Computed values

trigonal Al2InO6Sc in P-3m1, at a pressure of 12 GPa by HSE06+BSE → refractive index at 589 nm with excitons 1.974
monoclinic Ge2InO7Y in C2, (001)-plane biaxial strain: -1% by HSE06+BSE → refractive index at 589 nm with excitons 1.945
trigonal I3K2Na in P-3m1 by HSE06+BSE → refractive index at 589 nm with excitons 1.992
Mg3ZnO4 in Pm-3m, +1% biaxial strain in the (001) plane by HSE06+BSE → refractive index at 589 nm with excitons 1.875
monoclinic Ga2O3, (001)-plane biaxial strain: +2% by HSE06+BSE → refractive index at 589 nm with excitons 1.999; vs measured: unstrained Ga2O3 (C2/m): refractive index 1.93
Ag2InCl3 in Immm by HSE06+BSE → refractive index at 589 nm with excitons 2.317
AlN in F-43m by G0W0+BSE → refractive index at 589 nm with excitons 2.234; vs measured: AlN (wurtzite, P63mc): refractive index 2.15 (300 K, infrared)
tetragonal ordered Si0.5Ge0.5O2 in I41md by HSE06+BSE → refractive index at 589 nm with excitons 1.862
tetragonal CaCl2I2Rb2 in I4/mmm, at a pressure of 1.5 GPa by HSE06+BSE → refractive index at 589 nm with excitons 1.947
rhombohedral BTe in R-3m by HSE06+BSE → refractive index at 589 nm with excitons 3.485
tetragonal Ge5HfN8 in I-4 by HSE06+BSE → refractive index at 589 nm with excitons 2.427
rhombohedral AlIn2N4Sc in R-3m by HSE06+BSE → refractive index at 589 nm with excitons 2.828
hexagonal BaOSZn in P63mc by HSE06+BSE → refractive index at 589 nm with excitons 2.395
tetragonal CdF6Tl2Zn in P4/mmm by HSE06+BSE → refractive index at 589 nm with excitons 1.941
A-type O3Y2, uniaxially strained by +2.25% along [1-100] by HSE06+BSE → refractive index at 589 nm with excitons 2.171; vs measured: unstrained O3Y2 (Ia-3): refractive index 1.92 (mean index)
orthorhombic Mg2O4Si in Cmc21, (001)-plane biaxial strain: +1.2% by HSE06+BSE → refractive index at 589 nm with excitons 1.807; vs measured: unstrained Mg2O4Si (forsterite, Pnma): refractive index 1.66 (at 589 nm)